First-principles data

## rutile TiO2 with 2 Sc for Ti and 1 Mo for Ti in 16 formula units, lowest arrangement found, stress-free, space group Fmm2, the ideal rutile cell's axes a ≤ b
DFT-LDA results
remark: not checked against measurements; the rutile cell can't hold a distortion that may lower it; functionals give different space groups; undoped rutile TiO2 comes out much too soft; includes local shifts around the defects
polar displacement parallel to a averaged over titanium sites: 0.001 Å
average polar displacement of Ti along b: 0.001 Å
mean Ti polar displacement ⟨u_c⟩: 0.000 Å

## monoclinic ZrO2(-111), hydroxylated with 2.3 nm⁻² terminal OH, 2.3 nm⁻² bridging OH and 2.3 nm⁻² H2O, reaction O-H* + SiH(NMe2)3 → O-SiH(NMe2)2* + HNMe2 (first ligand exchange), 1.33 nm² cell
r2SCAN+rVV10 results
Si-O bond length of the newly formed bond in the product: 1.62 Å

## cubic diamond (C), substitutional silver atom, charge 0, spin 3/2, about Td symmetry, nucleus: Ag with 12 C at 1.90 to 2.58 Å, part of the defect and with the most spin
DD-PBE0 on HSE06 geometries results
remark: transition-metal guests' couplings missed their lab check; the orbital term is left out, and may be large
(A_∥ − A_iso)/2 for ¹⁰⁷Ag: 0.00 MHz

## m-HfO2, iridium replacing hafnium, charge +2, spin 3/2, about C1 symmetry, nucleus: O with 1 Ir at 1.88 Å and 2 Hf at 2.29 to 2.33 Å, 1.88 Å from the atom with the most spin
HSE06 hybrid DFT results
remark: the ground state is unsure
smallest-magnitude principal value of the ¹⁷O hyperfine tensor: -9.03 MHz
oxygen-17 hyperfine interaction tensor eigenvalue with the middle absolute value: 10.1 MHz
largest-magnitude principal value of the ¹⁷O hyperfine tensor: -31.9 MHz
core-polarisation term of the isotropic ¹⁷O HFCC: 16.4 MHz

## interstitial fluorine near the Si(001)/SiO2 interface (model 2), 1.3 Å into the Si from interface 1, bonded to 2 Si at charge +1, bonded to 1 Si at charge -1
HISS results
remark: one site in one model; includes a wider rearrangement of the stack; its rebonding leaves an atom further out short of a bond; the defect moves or rebonds away from this site; its depth differs with its charge; the same calculation in HSE06 missed its lab check
effective electron correlation energy, U_eff, of the defect in charge state 0: -0.08 eV

## Y2O3 (bixbyite), (111) surface, no adsorbates, reaction Y(OCH3)3* + 3 H* (on O) → Y vacancy holding 3 H + Y(OCH3)3(g) at a top Y atom (originally bonded to 5 O), 1.94 nm² cell
ωB97M-V//r2SCAN+rVV10 results
remark: not checked against measurements
energy to desorb the etch product: 7.81 eV

## NiAl (Pm-3m, No. 221), C_Ni–O_Ni defect pair, with both C and O off-center,, CsCl type structure, 108-site supercell, 2.79 Å apart, on lattice sites 4.05 Å apart, sharing 2 host neighbours, C beside 1 Ni and 4 Al, O beside 4 Al and 1 Ni
RPBE on rescaled r2SCAN geometries results
remark: not checked against measurements; the lone C has another site of nearly the same energy; may include binding to the vacancies beside the guests
pair binding energy (positive when binding is favorable): 0.399 eV

## Ti-doped ZnO (P63mc, 6.25% of Zn sites substituted, 2.6×10²¹ cm⁻³), periodic array of neutral dopants, at the undoped r2SCAN lattice, site symmetry m, no spin-orbit coupling
LAK on r2SCAN geometries results
remark: not checked against measurements; another form is close in energy, and other methods may prefer it; one dopant per cell can't show mixed charge states
ratio of free-electron concentration to dopant concentration: 1

## clean Ni(111) surface, C atom (in CO; bonded to O, and to 3 Ni of the surface) of reacted Mo(CO)6 (split into C5MoO5 (on Ni) and CO (on Ni)), coverage 1.20 per nm²
r2SCAN ΔSCF on r2SCAN+rVV10 geometries results
remark: its lab check passed, but had no case like this; other products may be lower
BE(C 1s) relative to the Fermi edge with single-line experimental calibration: 285.23 eV

## non-crystalline InGaZnO4 formed by cooling at 3 kelvin per picosecond, mean spectrum of 8 random O atoms, defect-free, quenched sample 8, 1 eV broadening, energy scale calibrated to ZnO's measured peak
LAK with a full core hole on r2SCAN geometries results
remark: such values missed their lab check; a learned potential made the glass
O K-edge absorption onset at a cross section of 0.25 Mb: 531.97 eV
spectral centroid E_c of the oxygen K-edge absorption in the range 528 to 548 eV: 538.54 eV
photon energy hν of the single maximum in the O K-edge photoabsorption cross-section: 534.3 eV

## w-AlN, antimony replacing nitrogen, charge +2, spin 1, about Cs symmetry, nucleus: Sb with 4 Al at 2.44 to 2.56 Å, part of the defect and with the most spin
DD-PBE0 on HSE06 geometries results
¹²¹Sb nuclear quadrupole coupling constant: 821 MHz
spin-up minus spin-down electron count in the atom's Voronoi cell: 0.874 electrons

## MoSi2 (I4/mmm, No. 139), interstitial cobalt (Co_{i}) diffusion
optB86b-vdW on r2SCAN geometries results
remark: not checked against measurements
migration barrier within the (001) plane: 3.29 eV
E_m (3D), upper bound: 3.48 eV

## gas-phase ion-pair formation e⁻ + YCl3(PMe3) → YCl3⁻ + PMe3⁺ + e⁻
ωB97M-V//ωB97X-D3(BJ) results
remark: not checked against measurements
thermochemical onset at 0 K: 7.78 eV

## CoCp(CO)2 adsorbed on α-cristobalite SiO2(101) with 4.9 F per nm², coverage 0.61 per nm², intact
ωB97M-V//r2SCAN+rVV10 results
remark: not checked against measurements
ΔE_ads (negative means binding): -0.58 eV

## clean Al(111) surface, surface Al atom (bonded to 2 Al, and to O and C of the adsorbate; 1.1 Å above the adsorbate-free surface's top heavy atom) beside the adsorbed product of the step OMe* → O* + CH3* (earlier: OMe is adsorbed alone), coverage 0.91 per nm²
r2SCAN on r2SCAN+rVV10 geometries results
remark: the product may have lower forms
Al Bader charge (ground state): 1.54 e
Q_Bader of Al (final state, incl. core-hole charge): 0.69 e

## subsurface N_i in Al3Ta(110) (Al termination), the most weakly bound atom of an adsorbed layer of 4.3 N atoms/nm² (3 per cell), with the others left on the surface, most stable site up to 2.15 Å deep
rev-vdW-DF2 results
largest N-induced displacement of a host atom (all N atoms in the cell combined): 0.71 Å
host-lattice strain energy per cell due to all N atoms: 1.72 eV

## zinc-blende InP (F-43m), N on P's site next to a vacancy of P, in its lowest form at each charge
HSE06 hybrid DFT results
(+1/-1) charge transition level above the VBM at -1.5% hydrostatic volume change: 0.951 eV
(+1/-1) charge transition level above the VBM at +1.5% hydrostatic volume change: 1.055 eV
(+1/-1) transition level above the valence band maximum under -2% biaxial (001) in-plane strain, for the lowest-energy orientation: 0.752 eV
(+1/-1) transition level above the valence band maximum under +2% biaxial (001) in-plane strain, for the lowest-energy orientation: 0.915 eV
ε(+1/-1) − E_VBM for the lowest-energy orientation under [110] uniaxial stress at -1% strain: 0.930 eV
ε(+1/-1) − E_VBM for the lowest-energy orientation under [110] uniaxial stress at +1% strain: 0.987 eV

## bare Rh(111) surface, ordered monolayer of the carboxylic acid C7H5F9O2 (R-COOH → RCOO* + ½ H2, R = 1H,1H,2H,2H-perfluorohexyl), 3.22 molecules per nm², 2 per cell
r2SCAN+rVV10 on rev-vdW-DF2 geometries results
remark: not checked against measurements
grafting energy per molecule from the vapour onto the ungrafted surface (favourable when negative): -1.54 eV
work function Φ of the uncoated substrate: 5.25 eV

## oxygen-assisted abstraction CH3OH* + O* → CH3O* + OH* on Mo(110) precovered with 6.2 O per nm², 1.12 nm² cell
optB88-vdW//rev-vdW-DF2 results
remark: the same calculation in rev-vdW-DF2 missed its lab check on clean surfaces' barriers
energy barrier measured from the isolated adsorbed reactants: 0.43 eV
activation energy of the reverse reaction from the separately adsorbed products: 0.93 eV
E_TS(covered) − E_TS(clean), both relative to the gas phase: 0.49 eV

## Ga2O3 with an amorphous structure, Ga atom (bonded to 4 O and 1 H; to 4 O without the defect; 1.78 Å from the defect) at an O vacancy holding one H (charge +1; as H on metal; the missing O was bonded to 3 Ga; nearest metals Ga at 1.8 Å, Ga at 2.2 Å, Ga at 2.3 Å, Ga at 3.1 Å and Ga at 3.6 Å)
HSE06 on r2SCAN geometries results
remark: such values missed their lab check; a learned potential made the glass
⁷¹Ga QCC (C_Q): -27.6 MHz

## metathesis reaction IrH3F3 + AlH3 → IrH4F2 + AlH2F in the gas phase
transition-state theory with Eckart tunneling on PW6B95-D3(BJ)//ωB97X-D3(BJ) results
remark: not checked against measurements; in ωB97M-V at 300 °C it's limited by collisions, so only an upper bound; a species has a lower, rearranged form; overstated, as the saddle lies below the reactants; the pair may be trapped as a complex; strong spin-orbit coupling is left out; a species is a high-lying quartet, not what would really form
log10 rate constant (cm3 molecule-1 s-1, 100 °C, high-P limit): -9.4
log10 rate constant (cm3 molecule-1 s-1, 200 °C, high-P limit): -9.3
log10 rate constant (cm3 molecule-1 s-1, 300 °C, high-P limit): -9.3
log10 rate constant (cm3 molecule-1 s-1, 400 °C, high-P limit): -9.2

## tetragonal P4mm BaTiO3(001) ferroelectric capacitor with Pt(001) electrodes under short-circuit boundary conditions, 25 cation planes thick, ending in BaO, fcc Pt strained to fit the film, abrupt single-domain model, planes counted from the interface that the polarization points away from
r2SCAN+rVV10 results
remark: not checked against measurements
mean QTAIM charge of the cations in cation plane 13: 1.56 e
mean QTAIM charge of the cations in cation plane 14: 2.28 e
mean QTAIM charge of the cations in cation plane 15: 1.56 e
mean QTAIM charge of the cations in cation plane 16: 2.28 e
mean QTAIM charge of the cations in cation plane 17: 1.56 e
mean QTAIM charge of the cations in cation plane 18: 2.28 e

## Si(110), with one H on each top Si atom, etch step F2(g) → F (on the site's neighbour Si) + F (on the site's own Si), with the surface's Si-Si parted (the first reaction of F2 near the Si-Si back bond of (*Si)(*SiH)SiF2; once the site has reacted with 1 HF), 1.25 nm² cell
transition-state theory on RPBE//r2SCAN+rVV10 results
remark: r2SCAN+rVV10 missed its lab check on barriers; another bond may react more easily; the saddle may be that of another motion
log₁₀[r(1 Torr, 25 °C)/s⁻¹] for reaction from the gas phase (r per free site): 2.2
log₁₀[r(1 Torr, 250 °C)/s⁻¹] for reaction from the gas phase (r per free site): 3.0
log₁₀[r(1 Torr, 600 °C)/s⁻¹] for reaction from the gas phase (r per free site): 3.5

## step CH3CH2I* → CH3CHI* + H* on COD-precovered Ru(0001) (1.3 COD/nm²), 1.59 nm² cell, cod: 1,5-cyclooctadiene
rev-vdW-DF2 results
remark: this method missed its lab check on clean surfaces' barriers; a lower path, on which other bonds change too, may exist; a reactant or product has no intact minimum; the clean surface's cell may differ in width; the clean surface's value is doubtful; further bonds break past the saddle
E_TS(covered) − E_TS(clean), both relative to the gas phase: 0.90 eV